DFT results

crystal & case & method & remark & ¹⁷O quadrupolar coupling constant C_Q [MHz] \\
\hline
amorphous InGaZnO4 & O atom (bonded to 2 Ga and 1 Zn at 1.80 to 1.92 Å), defect-free, quenched sample 8 & HSE06 on r2SCAN geometries & such values missed their lab check; a learned potential made the glass & 4.54 \\